HSE06 run on β-Si3N4 (P6_3/m, #176), V_N-Ge_Si associate, N site with Si coordination number 3 and average bond distance 1.73 Å, supercell moment 1 μB for charge 0, 0 μB for charge -1, metastable atomic arrangement for charge -1 (remark: such energies were too low in their lab check) finished: vertical luminescence energy for conduction-band electron capture, initial defect charge 0 = 1.71 eV, vertical photoionization energy for electron emission from charge state -1 = 3.84 eV, vertical PL energy, valence band hole captured by the defect at q = -1 = 1.92 eV, vertical optical ionization energy, hole to the valence band, initial charge state 0 = 4.05 eV
rev-vdW-DF2 run on Ti(cyclo[CCHCHCHCH])Cl3 adsorbed on Si-terminated TiSi(210) (axes b < c < a) (remark: a bond is so stretched that an adsorbate may be little more than its pieces) finished: q_Bader(ads) = -1.74 e, work function change upon adsorption at one adsorbate per 0.97 nm² = -0.11 eV, highest adsorbate normal-mode frequency (harmonic approximation) = 3140 cm^-1
rev-vdW-DF2 run on bare monoclinic WO3(001) substrate, ordered monolayer of the sulfonic acid C4H10O3S (R-SO3H → RSO3* + H*, R = butyl, H* on a surface anion), packing density 1.84 molecules/nm², 1 per supercell (remark: protons moved, so the layer isn't quite the equation's product) finished: no. of gauche bonds in tails = 0 per cell, average number of bonds between adsorbate and surface, Nb = 1 per molecule, adsorbate–surface O–W bond length = 2.27 Å
r²SCAN run on amorphous phase of In-Ga-Zn-O with 1:1:2 cation stoichiometry, O atom (bonded to 1 In and 3 Zn at 1.96 to 2.12 Å), defect-free, melt-quenched sample 5 (remark: such values missed their lab check; a learned potential made the glass) finished: ¹⁷O C_Q = 4.01 MHz, ηQ = 0.20
r²SCAN with semicore states run on amorphous In-Ga-Zn oxide (In:Ga:Zn = 2:2:1), Ga atom (bonded to 5 O at 1.82 to 2.10 Å), defect-free, quenched sample 7 (remark: such values missed their lab check; a learned potential made the glass) finished: gallium-71 quadrupolar coupling C_Q = 14.3 MHz
scalar-relativistic ωB97M-V run on neutral Ru atom interacting with a neutral In atom in vacuum, lowest state found, impact parameter b = 0, vs. Ecm (remark: not checked against measurements) finished: minimum interatomic separation R_min in a collision at 1 eV = 2.014 Å, minimum interatomic separation R_min in a collision at 3 eV = 1.906 Å, minimum interatomic separation R_min in a collision at 10 eV = 1.713 Å, minimum interatomic separation R_min in a collision at 30 eV = 1.483 Å, minimum interatomic separation R_min in a collision at 100 eV = 1.200 Å, minimum interatomic separation R_min in a collision at 300 eV = 0.943 Å
r²SCAN molecular dynamics run on initially bare Si(100), with buckled dimers (p(2×2)), then modified (added H: 3.4 per nm²), recoil ejection of SiH from the surface, kick along the outward normal to the group SiH as a whole, which has 3 Si-Si bonds to the surface and whose Si lies 1.39 Å below the highest atom, 1.18 nm² cell at 0 K, one trajectory after a recoil of 9.649 eV finished: force on the SiH group directed back towards the surface at 76.25 fs = 0.45 eV/Å, force on the SiH group directed back towards the surface at 94.46 fs = 0.51 eV/Å, force on the SiH group directed back towards the surface at 115.8 fs = 0.41 eV/Å
HSE06 ΔSCF on r²SCAN+rVV10 geometries run on hydroxylated monoclinic HfO2(-111), with 2.3 terminal OH and 2.3 bridging OH per nm², surface Hf atom (bonded to 7 O; 1.8 Å below the adsorbate-free surface's top heavy atom) beside reacted acetic acid (split into C2H3O2 (on Hf) and H (on O)), coverage 0.76 per nm² (remark: its lab check passed, but had no case like this; other products may be lower; less sure for a transition metal in a compound) finished: hafnium 4f7/2 core-electron binding energy shift (ΔCEBE) from the same level in the substrate = 0.19 eV
rev-vdW-DF2 run on Fe adatom defect in free-standing monolayer WS2 (2H phase) (remark: such values missed their lab check) finished: charge-state transition level (1+/0) referenced to the VBM = 0.58 eV, charge-state transition level (1+/0) under the CBM = 1.28 eV, ε(+1/0) vs. vacuum = -5.35 eV
B2GP-PLYP-D3(BJ)//ωB97X-D3(BJ) run on gas-phase DEA reaction SnF4(OH2) + e⁻ → SnF3(OH2) + F⁻ (remark: not checked against measurements) finished: Eth (thermochemical, 0 K) = 1.33 eV
LDA run on La-doped m-Hf0.5Zr0.5O2 (P21/c), 6.25 cat% La, with 1.56% compensating O vacancies, lattice-matched to the polar phase's (111) plane under +3% biaxial strain, own minimum-energy orientation, cation disorder from a single Hf15Zr15La2O63 SQS (remark: not checked against measurements) finished: mean strain-clamped static permittivity, electronic plus ionic = 20.4, zero-frequency out-of-plane permittivity, strain-clamped, with long axis roughly 55° and twofold axis roughly 55° from the film normal and the normal in the obtuse monoclinic angle = 20.3, ε∞ (mean) = 5.25, lowest principal static dielectric constant at constant strain = 17.2, intermediate principal static dielectric constant (strain-clamped) = 21.0, largest principal static dielectric constant at fixed strain = 23.1
r²SCAN+rVV10//rev-vdW-DF2 run on dissociation of adsorbed CH2OH into HCHO* and H* on Si-terminated t-WSi2(112) (tetragonal) (remark: not checked against measurements) finished: energy of reaction with all species adsorbed separately = -0.78 eV
r²SCAN-D4//ωB97X-D3(BJ) run on gaseous AlH2(OEt), name: ethoxodihydridoaluminium (remark: not checked against measurements) finished: IP_vert = 9.86 eV, IE_ad = 9.26 eV, adiabatic EA = 0.32 eV, vertical detachment energy of the anion = 1.05 eV
DD-PBE0 run on N occupying the oxygen site in a-InGaZnO4, O site, original bond lengths Ga–O 1.90 Å, Zn–O 2.13 Å, In–O 2.18 and 2.25 Å (remark: a learned potential made the glass; not checked against measurements, and a related check on crystals missed; a single hole may be bound too weakly; one site in one model) finished: charge-state transition level (1+/0) under the CBM = 1.40 eV, charge-state transition level (0/1-) under the CBM = 1.40 eV, charge-state transition level (1+/0) referenced to the VBM = 2.13 eV, charge-state transition level (0/1-) referenced to the VBM = 2.13 eV
rev-vdW-DF2//r²SCAN+rVV10 run on MoCl5 on unpassivated Cu2O(111), coverage 0.81 per nm², reacted: split into MoOCl3 (with O from the surface, on Cu and O) and 2 × Cl (on Cu), 2 Mo-Cl bonds opened (remark: not checked against measurements; the surface is metastable, as it has a lower form; other products may be lower) finished: energy change on reactive adsorption of the gas-phase molecule (negative if exothermic) = -4.49 eV
ωB97X-D3(BJ) run on gaseous GeCl(NH2)3⁺, doublet, cation of: triaminochlorogermane finished: zero-point vibrational energy (ZPVE) = 2.156 eV
HSE06-D3(BJ)//r²SCAN+rVV10 run on amorphous Al2O3 surface with an OH density of 7.2 nm⁻², reaction O-H* + MoO2Cl2 → O-MoO2Cl* + HCl at a full inhibitor layer of hexamethyldisilazane (bound by SiMe3(NHSiMe3) + H* → SiC3H9* + SiC3H11N; 2.7 per nm²), simulation cell cross-section 1.11 nm² (remark: not checked against measurements; one patch of a glass that a learned potential made; the slab has a lower form) finished: reaction energy from the separated reactants to the separated products = 0.14 eV
PBE0-D3(BJ)//ωB97X-D3(BJ) run on Cl⁻ + Os channel in DEA to gaseous OsCl (remark: not checked against measurements; includes a large, rough spin-orbit shift) finished: Eth (thermochemical, 0 K) = 0.21 eV
CCSD(T)//ωB97X-D3(BJ) run on gas-phase dissociative ionization e⁻ + BH2(OiPr) → BH(OiPr)⁺ + H + 2 e⁻ (remark: not checked against measurements) finished: Eth (thermochemical, 0 K) = 10.41 eV
PBEsol + Landauer transport run on the C49 ZrSi2(001) / 2.4 O atoms per nm² / C49 ZrSi2(001) junction, listed from the bottom up, close-packed rows parallel (remark: the same calculation in r2SCAN missed its lab check on sharp joins of pure metals; an idealized interface; may not be converged) finished: RA = 1.07 fΩ m², average probability of electron reflection = 28.9 %, G/A (Landauer) = 0.2709 ×10¹⁵ S/m²
r²SCAN run on TiSi2 (Fddd, #70), freestanding 0.57-nm-diameter nanowire oriented along the [010] direction, bulk lattice parameters ordered a < b < c, periodic unit Ti5Si10 with 15 atoms (remark: partly reconstructed from the ideal cut) finished: smeared DOS at EF (Fermi level inside the gap) = 0.0076 states/(eV atom)
HSE06 on r²SCAN geometries run on amorphous phase of In-Ga-Zn-O with 1:3:2 cation stoichiometry, O atom (of a hydroxyl; neighbours Ga at 1.85 Å (which has 4 O), Zn at 2.12 Å (5 O); H at 0.968 Å; 0.97 Å from the defect) at interstitial H (charge +1; as a hydroxyl; nearest metals Ga at 2.4 Å, Zn at 2.5 Å, Zn at 2.8 Å, Zn at 2.9 Å and Zn at 2.9 Å) (remark: such values missed their lab check; a learned potential made the glass) finished: ¹⁷O C_Q = 7.33 MHz, ηQ = 0.73
ωB97X-D3(BJ) run on gaseous RhMe⁻, doublet, anion of: methylrhodium finished: Hirshfeld charge on Rh = -0.57 e, Hirshfeld charge of the methyl ligand = -0.43 e, Hirshfeld spin population on the Rh atom = 0.99, methyl Hirshfeld spin population = 0.01
RPBE//rev-vdW-DF2 run on the reaction 9 Cu(P(CH3)3)Cp(g) + 13 Al(CH3)3(g) → Cu9Al4(s) + 9 AlCp(g) + 9 P(CH3)3(g) + 39 CH3(g) (remark: this method missed its lab check, putting depositions too far uphill) finished: reaction energy (electronic) = 65.61 eV, reaction Gibbs energy at 200 °C with all gaseous species at partial pressures of 1 bar = 39.97 eV, reaction Gibbs energy at 300 °C with all gaseous species at partial pressures of 1 bar = 35.45 eV, reaction Gibbs energy at 400 °C with all gaseous species at partial pressures of 1 bar = 31.01 eV